Calculated properties

Formula  Case  Functional  Remark  Ru displacement from the ideal lattice site [Å]
diamond (carbon)  substitutional ruthenium dopant, +1 charge state with 1 unpaired e⁻  r2SCAN  rough, as its electronic state depends on the k-points  0.01